Simulation summary

Ga8Si3GeO4 (C2, No. 5) | DFT (PBEsol) | heat of formation: -0.57 eV/atom